Within CHGNet 0.3.0 (machine-learned potential), chalcopyrite lithium indium ditelluride is found to have a G_VRH of 1.81 GPa, a Young's modulus (Voigt–Reuss–Hill average) of 5.32 GPa, an elastic modulus C11 of 32.69 GPa, an elastic modulus C12 of 30.63 GPa, an elastic modulus C13 of 31.31 GPa and an elastic modulus C33 of 35.05 GPa.
Within PET-OMat-S (machine-learned potential), Hg2As3I [C2/c] is found to have a volume per atom of 28.7 A^3/atom.
A 2D sheet of GaInSSe [P6_3mc] (2 layers) was studied in MACE-MPA-0+D3(BJ) (machine-learned potential), where its cleaving energy equals 0.28 J/m2.
Within PBE0@PBE, the (001) surface plane of argutite (germanium oxide) (4.3 Å film) is found to have an ionization energy of 8.69 eV.
chalcopyrite SnMgAs2 was studied in DFT (PBE), where its calculated largest E_g near the Fermi energy equals 0.387 eV and its calculated energy of the lowest unoccupied state relative to the highest occupied state equals 0.387 eV.
an InAg2(11-20) slab [R3m] (6.1 Å film) was studied in DFT-LDA, where its mean nearest-neighbor separation equals 2.730 Å, its extent of the slab's atomic coordinates along the surface normal equals 4.888 Å and its shortest interatomic contact equals 2.699 Å.
Ta5ZrC6 [P-3m1] was studied in r2SCAN meta-GGA, where its lattice parameter a equals 3.185 Å and its lattice constant c equals 15.60 Å.
Within rVV10, a 2D sheet of orthorhombic germanium(II) sulfide (1 layer) is found to have a cleaving energy of 0.53 J/m2.